Simulation summary

Task: estimate the PBEsol ΔSCF on r2SCAN geometries result for F on C's site next to N on C's site in 4H-SiC [P63mc] (4H polytype, charge 0, on the C site with 4 Si at 1.89 Å and the C site with 4 Si at 1.88 to 1.90 Å, atom: F with 2 Si at 1.64 to 1.98 Å, part of the defect) (remark: such values missed their lab check, which had only other elements).
Answer: F 1s core-level shift with respect to F_C in the +1 charge state -1.00 eV

Q: What does HSE06 ΔSCF on r2SCAN+rVV10 geometries give for an F atom (bonded to C; one of 2 alike) of intact adsorbed CHF3 on Al₂O₃ (amorphous, 7.2 surface F per nm²) (surface coverage 0.90 nm⁻²) (remark: not checked against measurements; one small patch, and a learned potential made the glass; the surface is metastable, as it has a lower form)?
A: The F 1s core-level shift with respect to C-bound F in gaseous CHF₃ is 0.75 eV.

Q: What does RPBE ΔSCF on r2SCAN+rVV10 geometries give for an F atom (bonded to C; one of 3 alike) of intact adsorbed CF3COOH on clean (010)-oriented NiSi surface (Pnma convention, b shorter than a and c) (surface coverage 0.89 nm⁻²) (remark: not checked against measurements; the thin slab distorts; the surface is metastable, as it has a lower form; at best metastable, as a reacted form is lower)?
A: The F 1s core-electron binding energy shift (ΔCEBE) relative to F bound to C in an isolated CF₃COOH molecule once the adsorbate-free substrate's work function is added is -2.14 eV.

Task: estimate the RPBE ΔSCF on r2SCAN+rVV10 geometries result for an F atom (bonded to C, and to Ru of the surface) of intact adsorbed CH3F on uncovered (0001) face of ruthenium (surface coverage 0.99 nm⁻²) (remark: not checked against measurements).
Answer: F 1s core-electron binding energy shift (ΔCEBE) relative to F bound to C in an isolated CH₃F molecule once the adsorbate-free substrate's work function is added -1.68 eV

Task: estimate the PBEsol ΔSCF on r2SCAN+rVV10 geometries result for an F atom (in CF2; bonded to C; one of 2 alike) of reacted CF2 (inserted into a surface Si-O bond) on dried a-SiO₂ slab with a free OH coverage of 1.4 nm⁻² and strained Si exposed at the surface (surface coverage 0.69 nm⁻²) (remark: not checked against measurements; one small patch, and a learned potential made the glass; the surface is metastable, as it has a lower form; other products may be lower).
Answer: F 1s core-level shift with respect to C-bound F in gaseous CF₂ -2.72 eV

Task: estimate the HSE06 ΔSCF on r2SCAN geometries result for F on O's site next to S on O's site in monoclinic HfO2 [P21/c] (charge +1, on the O site with 3 Hf at 2.04 to 2.14 Å, atom: F with 3 Hf at 2.19 to 2.32 Å, 5 O at 2.47 to 2.71 Å and 1 S at 2.65 Å, part of the defect) (remark: such values missed their lab check, which had only other elements).
Answer: F 1s core-level shift with respect to F_O in the +1 charge state -0.55 eV

Task: estimate the HSE06 ΔSCF on r2SCAN+rVV10 geometries result for an F atom (bonded to Si of the surface; one of 2 alike) of reacted XeF2 (split into Xe (with no bond to the surface) and 2 × F (on Si)) on (2×1)-reconstructed Si(100) surface with each dimer atom capped by one F (surface coverage 0.85 nm⁻²) (remark: not checked against measurements; other products may be lower).
Answer: F 1s core-level shift with respect to Xe-bound F in gaseous XeF₂ 0.85 eV

Q: What does RPBE ΔSCF on r2SCAN+rVV10 geometries give for an F atom (bonded to Hf) of intact adsorbed HfF4 on uncovered (110) face of tungsten (surface coverage 0.88 nm⁻²) (remark: not checked against measurements)?
A: The F 1s core-electron binding energy shift (ΔCEBE) relative to F bound to Hf in an isolated HfF₄ molecule once the adsorbate-free substrate's work function is added is -3.17 eV.

Task: estimate the RPBE ΔSCF on r2SCAN+rVV10 geometries result for an F atom (bonded to Al and 2 Ru of the surface) of reacted SF4 (split into FS (on Ru), F (on Al) and 2 × F (on Al and Ru)) on bare RuAl(110) (coverage 1.00 per nm²) (remark: not checked against measurements; other products may be lower).
Answer: F 1s binding energy shift relative to the average over inequivalent F atoms bonded to S in gas-phase SF₄, with the adsorbate-free surface's work function added -4.95 eV

Q: What does PBEsol ΔSCF on r2SCAN+rVV10 geometries give for an F atom (bonded to Ir of the surface; one of 2 alike) of reacted F2 (split into 2 × F (on Ir)) on bare Ir(111) (coverage 0.98 per nm²) (remark: not checked against measurements; other products may be lower)?
A: The F 1s core-level shift (CLS) in binding energy from F bonded to F in the free F₂ molecule, after addition of the adsorbate-free work function is -9.26 eV.

Task: estimate the r2SCAN ΔSCF on r2SCAN+rVV10 geometries result for an F atom (bonded to Zr of the surface; F-surface Zr 2.20 Å) of reacted NF3 (split into NO (with O from the slab, with no bond to the surface) and 3 × F (on Zr)) on (-111)-oriented monoclinic ZrO₂ after surface hydroxylation (4.5 × 10¹⁴ OH/cm² in bridging sites) (surface coverage 0.75 nm⁻²) (remark: not checked against measurements; other products may be lower; less sure, as electrons probably drifted into a level that the hole pulls down).
Answer: F 1s core-level shift with respect to N-bound F in gaseous NF₃ -6.04 eV and electronic relaxation part of the fluorine 1s XPS shift, referenced to F attached to N in NF₃ vapour -2.82 eV

Task: estimate the HSE06 ΔSCF on r2SCAN+rVV10 geometries result for an F atom (bonded to B; one of 3 alike) of intact adsorbed BF3 on β-Si₃N₄(0001) termination carrying 6.0 NH₂ + 6.0 NH per nm² (surface coverage 0.67 nm⁻²) (remark: not checked against measurements).
Answer: F 1s core-level shift with respect to B-bound F in gaseous BF₃ -5.12 eV

Task: estimate the r2SCAN ΔSCF on r2SCAN+rVV10 geometries result for an F atom (bonded to Si; F-Si 1.61 Å) of intact adsorbed SiF4 on 0.5 ML O(3-fold hollow)/Mo(110)-(2×1) (surface coverage 0.89 nm⁻²) (remark: not checked against measurements; partly dissociated, with a bond stretched by over 18%; at best metastable, as a reacted form is lower).
Answer: F 1s core-electron binding energy shift (ΔCEBE) relative to F bound to Si in an isolated SiF₄ molecule once the adsorbate-free substrate's work function is added -4.01 eV, initial-state contribution to the fluorine 1s chemical shift from fluorine bonded to silicon in SiF₄ vapour, corrected by adding the adsorbate-free substrate's work function -1.84 eV and final-state relaxation contribution to the F 1s chemical shift from fluorine bonded to silicon in the free SiF₄ molecule, vacuum-referenced by adding the adsorbate-free surface's work function -2.17 eV

Q: What does r2SCAN ΔSCF on r2SCAN+rVV10 geometries give for an F atom (bonded to 2 Al of the surface; one of 2 alike) of reacted XeF2 (split into Xe (with no bond to the surface) and 2 × F (on Al)) on bare NiAl(110) (coverage 1.08 per nm²) (remark: not checked against measurements; other products may be lower)?
A: The F 1s core-electron binding energy shift (ΔCEBE) relative to F bound to Xe in an isolated XeF₂ molecule once the adsorbate-free substrate's work function is added is -1.57 eV, the initial-state contribution to the fluorine 1s chemical shift from fluorine bonded to xenon in XeF₂ vapour, corrected by adding the adsorbate-free substrate's work function is 0.87 eV and the final-state relaxation contribution to the F 1s chemical shift from fluorine bonded to xenon in the free XeF₂ molecule, vacuum-referenced by adding the adsorbate-free surface's work function is -2.44 eV.

Task: estimate the HSE06 ΔSCF on r2SCAN+rVV10 geometries result for an F atom (in CHF2; bonded to C; accepting 2 H bonds from N; one of 2 alike) of reacted CF2 (turned into CHF2 (with H from the slab, on N)) on (3NH₂ + NH₃)/AlN(0001) with one adsorbate on each top-layer Al (surface coverage 1.00 nm⁻²) (remark: not checked against measurements; the slab has an unscreened polarization field; other products may be lower).
Answer: F 1s core-level shift with respect to C-bound F in gaseous CF₂ -5.14 eV

Task: estimate the r2SCAN ΔSCF result for a P_Ge-Fᵢ pair in zinc-blende SiGe [F-43m] (an ordered alloy, charge 0, atom: F with 1 Si at 1.77 Å, part of the defect) (remark: such values missed their lab check, which had only other elements; one k-point can split like atoms by about 0.3 eV).
Answer: F 1s BE shift referenced to the F_i defect with charge -1 0.79 eV, initial-state contribution to the F 1s core-level shift relative to interstitial F in charge state -1 0.62 eV and final-state component of the F 1s CLS (vs. F_i with q = -1) 0.17 eV

Q: What does PBEsol ΔSCF on r2SCAN+rVV10 geometries give for an F atom (bonded to C; one of 3 alike) of intact adsorbed CF3 on uncovered (111) face of rhodium (surface coverage 1.01 nm⁻²) (remark: not checked against measurements)?
A: The F 1s core-electron binding energy shift (ΔCEBE) relative to F bound to H in an isolated HF molecule once the adsorbate-free substrate's work function is added is -3.34 eV.

Task: estimate the r2SCAN ΔSCF on r2SCAN+rVV10 geometries result for an F atom (bonded to Ti of the surface) of reacted MoF6 (split into F5Mo (on O and Ti) and F (on Ti)) on bare anatase TiO2(101) (coverage 0.86 per nm²) (remark: not checked against measurements; other products may be lower).
Answer: F 1s core-level shift with respect to Mo-bound F in gaseous MoF₆ -3.68 eV, initial-state term of ΔEB(F 1s) relative to F attached to Mo in MoF₆ gas -2.18 eV and electronic relaxation part of the fluorine 1s XPS shift, referenced to F attached to Mo in MoF₆ vapour -1.50 eV

Task: estimate the PBEsol ΔSCF on r2SCAN+rVV10 geometries result for an F atom (in C4F6; bonded to C; F-C 1.29 Å; one of 2 alike) of reacted octafluorocyclobutane (split into C4F6 (on Ta) and 2 × F (on Ta)) on bare, distorted (100) surface of cubic TaN (surface coverage 0.65 nm⁻²) (remark: not checked against measurements; the thin slab distorts; the surface is metastable, as it has a lower form; the slab is probably too thin, so it may be 0.4 eV off; other products may be lower).
Answer: F 1s core-electron binding energy shift (ΔCEBE) relative to F bound to C in an isolated C₄F₈ molecule once the adsorbate-free substrate's work function is added -2.18 eV

Q: What does r2SCAN ΔSCF on r2SCAN+rVV10 geometries give for an F atom (bonded to Ti of the surface; one of 2 alike) of reacted XeF2 (split into Xe (on Ti) and 2 × F (on Ti)) on pristine TiN (100) facet (surface coverage 0.86 nm⁻²) (remark: not checked against measurements; other products may be lower)?
A: The F 1s core-electron binding energy shift (ΔCEBE) relative to F bound to Xe in an isolated XeF₂ molecule once the adsorbate-free substrate's work function is added is -4.62 eV, the initial-state contribution to the fluorine 1s chemical shift from fluorine bonded to xenon in XeF₂ vapour, corrected by adding the adsorbate-free substrate's work function is -2.27 eV and the final-state relaxation contribution to the F 1s chemical shift from fluorine bonded to xenon in the free XeF₂ molecule, vacuum-referenced by adding the adsorbate-free surface's work function is -2.35 eV.

Task: estimate the PBEsol ΔSCF on r2SCAN+rVV10 geometries result for an F atom (bonded to In of the surface) of reacted F2 (split into F (on P) and F (on In)) on pristine InP (110) facet (surface coverage 0.68 nm⁻²) (remark: not checked against measurements; other products may be lower).
Answer: F 1s core-electron binding energy shift (ΔCEBE) relative to F bound to F in an isolated F₂ molecule -9.39 eV

Q: What does r2SCAN ΔSCF give for a F_O-V_Ga pair in β-Ga₂O₃ [C2/m] (charge -2, on the Ga site with 4 O at 1.84 to 1.87 Å, the Ga site with 4 O at 1.84 to 1.87 Å, the Ga site with 4 O at 1.84 to 1.87 Å and the O site with 3 Ga at 1.84 to 1.94 Å, atom: F with 2 Ga at 1.96 Å and 1 O at 2.55 Å, part of the defect) (remark: such values missed their lab check, which had only other elements)?
A: The F 1s core-level shift with respect to F_O in the +1 charge state is -1.94 eV, the initial-state component of the F 1s XPS chemical shift, referenced to fluorine substituting for oxygen in the +1 charge state is -2.09 eV and the final-state screening term in ΔEB(F 1s) relative to F_O(q = +1) is 0.15 eV.

Task: estimate the PBEsol ΔSCF on r2SCAN+rVV10 geometries result for an F atom (bonded to 3 Cu of the surface; one of 2 alike) of reacted XeF2 (split into Xe (with no bond to the surface) and 2 × F (on Cu)) on uncovered (111) face of copper (surface coverage 1.14 nm⁻²) (remark: not checked against measurements; other products may be lower).
Answer: F 1s core-electron binding energy shift (ΔCEBE) relative to F bound to Xe in an isolated XeF₂ molecule once the adsorbate-free substrate's work function is added -3.39 eV

Task: estimate the r2SCAN ΔSCF on r2SCAN+rVV10 geometries result for an F atom (bonded to Si; F-Si 1.63 Å; one of 2 alike) of intact adsorbed SiF4 on non-crystalline InGaZnO₄ carrying 6.9 OH per nm² of surface (surface coverage 0.86 nm⁻²) (remark: not checked against measurements; one small patch, and a learned potential made the glass; the surface is metastable, as it has a lower form; a bond of the surface opens).
Answer: F 1s core-level shift with respect to Si-bound F in gaseous SiF₄ -4.02 eV, initial-state term of ΔEB(F 1s) relative to F attached to Si in SiF₄ gas -2.50 eV and electronic relaxation part of the fluorine 1s XPS shift, referenced to F attached to Si in SiF₄ vapour -1.52 eV